We ran HSE on As_La in rhombohedral perovskite lanthanum aluminum oxide (remark: r2SCAN misplaces the host's 4f levels; the host's gap may be too narrow) and found that its (2+/0) level relative to the valence band maximum is 0.97 eV, its (2+/0) level's depth below the conduction band minimum is 4.50 eV, its (0/−) level relative to the valence band maximum is 4.07 eV, its (0/−) level's depth below the conduction band minimum is 1.41 eV, its (−/2−) level relative to the valence band maximum is 4.56 eV and its (−/2−) level's depth below the conduction band minimum is 0.92 eV.
When a Zn atom (bonded to 4 O; 3.10 Å from the defect) at interstitial H (charge -1; as a hydroxyl; nearest metals Zn at 2.5 Å, Zn at 2.5 Å, Zn at 2.5 Å, Zn at 2.6 Å and Zn at 3.1 Å) in a-In-Zn-O (cation ratio In:Zn = 1:5) is calculated with r²SCAN (remark: such values missed their lab check; a learned potential made the glass; it may ionize in a larger cell; metals trap two of the electrons, and in HSE06 such forms are almost never as stable as charge +1), the ⁶⁷Zn quadrupole coupling C_Q (eQV_zz/h) is 15.1 MHz and the electric-field-gradient (EFG) asymmetry η is 0.67.
We ran PBEsol ΔSCF on HSE06 geometries on a Si atom (bonded to 4 Si at 2.34 to 2.58 Å; 2.1 Å from the defect's centre; 6.3 Å into the Si from the interface) at a Si vacancy (charge -1; spin moment 1 μB; 7.7 Å into the Si from the interface) in a stack of SiO2/Si(001) stack compressed biaxially by 1.5% (remark: atoms' shifts narrowly missed their lab check; one small model of the interface; the mean of any spin-split line; the frozen core made Si's shifts 12% too large in test molecules; not converged with the cell's size) and found that its Si 2p core-level shift relative to the mean binding energy inside defect-free Si is -0.59 eV.
When the reaction MoCp(CO)2(NO)(g) + 1/2 CH3CH(CH3)OH(g) → Mo(s) + 1/2 CpH(g) + 1/2 CH3C(CH3)O(g) + 5/8 CH2CHCCH(g) + 3/2 CO2(g) + 1/2 HCN(g) + 1/4 N2(g) is calculated with ωB97M(2) with measured sublimation enthalpies (remark: the same calculation in ωB97M-V missed its lab check), the reaction enthalpy ΔH at T = 298 K is 0.10 eV.
When Pd on N's site in Nb4N3 (I4/mmm) (the lowest of the inequivalent sites) is calculated with r²SCAN (remark: not checked against measurements), the solution energy of Pd relative to bulk Pd and N2 is 6.84 eV.
We ran rev-vdW-DF2 on the band of the O-H stretch of weakly hydrogen-bonded OH bonded to Si (the lower in wavenumber of 2 such; one mode per cell) at the reacting site before the step O-H* + Si(nPr)Cl3 → O-Si(nPr)Cl2* + HCl on alpha-cristobalite SiO2 (101) surface carrying 4.9 × 10¹⁴ single silanols/cm² (computational cell 1.6 nm² in area) (remark: not checked against measurements) and found that its out-of-plane IR intensity per cell is 17 km/mol.
When bismuth replacing aluminum in monoclinic Al₇BN₈ (Cm) (ordered compound, not a random alloy, Wyckoff site 4b, 4 × N at d_avg = 1.88 Å) is calculated with r²SCAN with HSE06 band edges (remark: such peaks were too low in GaN), the PL band maximum ħω_max for radiative capture of a CBM electron in charge state +1 is 2.23 eV.
When CH2 adsorbed on the (100) facet of NiAl with Al as the terminating layer is calculated with RPBE//rev-vdW-DF2 (remark: the same calculation in rev-vdW-DF2 missed its lab check), the formation energy relative to CH4(g) and H2(g) is 0.40 eV.
We ran DD-r²SCAN on the V_Si–O_i complex in zincblende Si0.5Ge0.5 (F-43m, #216) (chemically ordered alloy, total spin moment of 0 μ_B in the 0 charge state and 1 μ_B in the -1 charge state) (remark: the same atoms are lower as another defect) and found that its (0/−) level relative to the valence band maximum is 0.46 eV and its (0/−) level's depth below the conduction band minimum is 0.64 eV.
When an O atom (bonded to 1 In and 3 Zn; 3.55 Å from the defect) at an O vacancy (charge 0; the missing O was bonded to 2 In and 1 Zn; nearest metals Zn at 1.2 Å, In at 1.9 Å, In at 2.1 Å, Zn at 3.2 Å and Zn at 3.4 Å) in a-In-Zn-O (cation ratio In:Zn = 1:3) is calculated with r²SCAN (remark: such values missed their lab check; a learned potential made the glass; the sign means little, as η is near 1), the ¹⁷O C_Q is -2.02 MHz and the electric-field-gradient (EFG) asymmetry η is 1.
When the reaction O-ZrCl3* + H2O → O-ZrCl2(OH)* + HCl (co-reactant's ligand exchange; following O-H* + ZrCl4 → O-ZrCl3* + HCl; the grafted Zr is bonded to two O and one OH of the surface) on hydroxylated m-HfO2(-111) surface with 2.3 nm⁻² terminal and 2.3 nm⁻² bridging OH (simulation box cross-sectional area: 1.31 nm2) is calculated with rev-vdW-DF2//r²SCAN+rVV10 (remark: r2SCAN+rVV10 missed its lab check on barriers; a higher saddle may lie on the way; the barrier may be largely the molecule's release from another site), the barrier height ΔE‡ referenced to the adsorbed reactant state is 1.52 eV, the TS energy relative to isolated reactants is 0.19 eV, the backward activation energy from the adsorbed product complex is 0.37 eV and the largest energy rise from any state to any later state along the reaction coordinate, including product desorption is 1.66 eV.
When an In atom (neighbours O at 2.11, 2.14, 2.14, 2.14 and 2.34 Å; nearest metal Ga at 3.12 Å) in amorphous In-Ga-Zn oxide (In:Ga:Zn = 1:2:1) (defect-free, quenched sample 6) is calculated with r²SCAN ΔSCF (remark: not checked against measurements; a learned potential made the glass), the In 3d core-level binding energy shift relative to the In average in the defect-free film is 0.21 eV.
When the band of the antisymmetric N-H stretch of NH2 bonded to Si (4 modes per cell) at the reacting site before the step N-H* + HfCl4 → N-HfCl3* + HCl on NH2/H-terminated Si(100)-(2×1) (one of each per dimer, all NH2 on the same side of the dimer row) (computational cell 1.2 nm² in area) is calculated with rev-vdW-DF2 (remark: not checked against measurements), the out-of-plane IR intensity per cell is 3.5 km/mol.
When Ru54Si36O10 (amorphous) (generated by melt quenching) is calculated with GGA-PBEsol (remark: its elements have begun to separate, so it may depend on the cell's size; a learned potential made the glass), the characteristic distance from O to its nearest O neighbour is 2.51 Å, the typical interatomic distance from oxygen to the closest silicon is 1.67 Å, the typical interatomic distance from oxygen to the closest ruthenium is 2.77 Å, the characteristic distance from Si to its nearest Si neighbour is 2.74 Å, the typical interatomic distance from silicon to the closest ruthenium is 2.35 Å and the characteristic distance from Ru to its nearest Ru neighbour is 2.60 Å.
When the Li_Ga–Si_Ga complex in wurtzite gallium mononitride (charge -1, atom: Li with 4 N at 2.01 to 2.13 Å, part of the defect) is calculated with PBEsol ΔSCF on r²SCAN geometries (remark: such values missed their lab check, which had only other elements), the ΔEB(Li 1s) relative to Li_Ga (q = -2) is 0.61 eV.
When an O atom (bonded to 3 In and 1 Zn; 2.77 Å from the defect) at an O vacancy (charge +2; the missing O was bonded to 2 In and 1 Zn; nearest metals In at 2.2 Å, In at 2.3 Å, Zn at 2.5 Å, Zn at 2.9 Å and Ga at 3.5 Å) in amorphous In-Ga-Zn oxide (In:Ga:Zn = 2:1:2) is calculated with r²SCAN (remark: such values missed their lab check; a learned potential made the glass), the ¹⁷O C_Q is -2.69 MHz and the electric-field-gradient (EFG) asymmetry η is 0.26.